First-principles data

| formula | case | method | remark | result |
|---|---|---|---|---|
| reaction Ru(cymene)(tmm)* → Ru(cyclo[C(CH(CH3)2)CHCHC(CH2)CHCH])(tmm)* + H* on Ru(0001) precovered with 7.5 CO per nm² | 1.59 nm² cell, cymene: p-cymene, tmm: trimethylenemethane | RPBE//rev-vdW-DF2 | any barrier to entering the layer is left out | apparent activation energy relative to the gas-phase reactant 3.57 eV |
| a-Ga-Zn-O (cation ratio Ga:Zn = 1:5) | Zn atom (bonded to 4 O; 3.38 Å from the defect) at interstitial H (charge -1; as a hydroxyl; nearest metals Zn at 2.3 Å, Zn at 2.5 Å, Zn at 2.8 Å, Zn at 3.0 Å and Zn at 3.4 Å) | r²SCAN | not checked against measurements; a learned potential made the glass; metals trap two of the electrons, and in HSE06 such forms are almost never as stable as charge +1; includes a lasting rearrangement of the glass; without the cell's charged background, about 0.2 eV higher per unit of positive charge; with the core hole its sign may differ | initial-state contribution to the Zn 1s binding energy shift from the average over Zn atoms in the defect-free film 0.04 eV; Zn 1s binding energy shift in the initial-state approximation, relative to the same atom without the defect 0.08 eV |
| anatase TiO2 (I41/amd) with F on 0.781% of the O sites (4.6×10²⁰ cm⁻³) | periodic array of neutral dopants, at the undoped r2SCAN lattice, no spin-orbit coupling | TASK on r2SCAN geometries | not checked against measurements | Fermi velocity relative to that of the undoped band, corrected for supercell zone folding 0.98; spectral weight of the unfolded band at the Fermi surface 99 %; F character of the band at the Fermi surface 0.0 %; host band weight on the substitution site before doping (at the Fermi surface) 0.0 % |
| monoclinic zirconium(IV) oxide | Ir-for-Zr substitution (IrZr), M_tot = 4 μ_B at q = +3, M_tot = 3 μ_B at q = +2 | DD-r2SCAN | the spin is unsure | configuration coordinate displacement ΔQ for the +3/+2 transition 2.55 amu^½ Å; largest atom displacement on changing charge state, +3/+2 0.14 Å |
| MgZnO2 (Pmc21) with W on 6.25% of the Zn sites (1.3×10²¹ cm⁻³) | ordered alloy, periodic array of neutral dopants, at the undoped r2SCAN lattice, site symmetry 1, no spin-orbit coupling | LAK on r2SCAN geometries | not checked against measurements; another form is close in energy, and other methods may prefer it | computed average energy of the lowest in-gap majority-spin W d state, referenced to the valence band maximum 1.77 eV; computed bottom of the lowest majority-spin W d level in the gap (above the valence band edge) 1.62 eV; computed top of the lowest majority-spin W d-derived in-gap level above the valence band maximum 1.93 eV; filling of the lowest in-gap W d level (majority spin) 100 %; share on W of the lowest majority-spin W d level in the gap 60 % |
| uncovered TiN(100) | band of the antisymmetric Ti-N stretch of N bonded to Mo and five Ti (mixed with the N-Mo stretch of Mo bonded to Cl, N and two O; the higher in wavenumber of 2 such; one mode per cell) at the reacting site after the step MoO2Cl2 → MoO2Cl* + Cl*, supercell cross-section 1.2 nm² | rev-vdW-DF2 | such values missed their lab check in r2SCAN+rVV10; the product may have lower forms | harmonic wavenumber 612 cm^-1 |
| aqueous species NiCl4(H2O)2⁻ | octahedral, one unpaired electron | B3LYP-D4/C-PCM with 12 explicit outer waters | - | average Ni–Cl bond length 2.284 Å; mean bond length ⟨Ni–Ow⟩ 2.169 Å; total number of HBs donated to the outer solvating waters 3; count of accepted hydrogen bonds from outer-sphere water 5 |
| diantimony tritelluride | Sb recoil, tetradymite, 6 Te neighbours, 140 atoms, 0 K, r2SCAN+rVV10 lattice, kick direction [-0.49 -0.51 1 -0.26], 24° off the nearest bond, impact parameter 1.3 Å at the Te atom 2.9 Å downstream, one simulation after a 13.1 eV kick | r2SCAN molecular dynamics | - | t(E_pot,max) 299.2 fs; displacement of the primary knock-on atom from its lattice site at maximum potential energy 2.96 Å; closest approach between any two antimony atoms in the cell 2.70 Å; shortest Sb-Te interatomic distance in the supercell during the trajectory 2.14 Å; closest approach between any two tellurium atoms in the cell 2.50 Å |